Calculated properties

HSE06@PBE gives a (100) slab of In2GaP3 (I-4m2) (10.1 Å film) an electron affinity of 3.96 eV.
DFT (LDA) predicts that Li2Sr2CTe (Pmn21) has a calculated smallest direct gap of 0.597 eV.